Simulation summary

## gaseous NbMe2, name: dimethylniobium
G0W0@ωB97X-D3(BJ)//ωB97X-D3(BJ) results
remark: not checked against measurements
binding energy of the occupied level numbered 7 from the HOMO, degenerate sets counted once: 10.2 eV
binding energy of the occupied level numbered 8 from the HOMO, degenerate sets counted once: 13.6 eV
binding energy of the occupied level numbered 9 from the HOMO, degenerate sets counted once: 21.4 eV
binding energy of the occupied level numbered 10 from the HOMO, degenerate sets counted once: 38.3 eV

## amorphous InGaZnO4, O atom (bonded to 2 Ga and 1 Zn; 3.12 Å from the defect) at an O vacancy with one H 2.2 Å away (charge -1; as H on metal; the missing O was bonded to 1 Ga and 2 Zn; the metals nearest to the vacant site are Zn at 1.6 Å, Ga at 1.7 Å, Zn at 1.7 Å, Zn at 2.7 Å and Zn at 3.3 Å)
HSE06 on r²SCAN geometries results
remark: such values missed their lab check; a learned potential made the glass; it may ionize in a larger cell; metals trap two of the electrons, and in HSE06 such forms are almost never as stable as charge +1
C_Q (e²qQ/h) of ¹⁷O: 4.64 MHz

## O-covered Ir(111) (0.25 ML, fcc sites, 2×2), surface O atom (bonded to Ir, and to Si of the adsorbate; 0.8 Å above the adsorbate-free surface's top heavy atom) beside reacted SiMe2Cl2 (split into C2H6ClSi (on Ir and O) and Cl (on Ir)), coverage 0.98 per nm²
PBEsol ΔSCF on r²SCAN+rVV10 geometries results
remark: its lab check passed, but had no case like this; other products may be lower
O 1s core-level binding energy relative to E_F (calibrated against one experimental peak): 529.74 eV

## clean (-111) face of HfO2 in the monoclinic phase, O atom (in ClOS; bonded to S, and to Hf of the surface) of reacted SOCl2 (split into ClOS (on Hf and O) and Cl (on Hf)), coverage 0.76 per nm²
r²SCAN on r²SCAN+rVV10 geometries results
remark: other products may be lower
net Bader charge of the oxygen atom in the ground state: -1.25 e
net Bader charge of the core-ionized oxygen atom, core-hole charge included: -0.76 e
increase in the adsorbate's Bader electron population with the core hole (an overestimate of the charge transfer): 0.32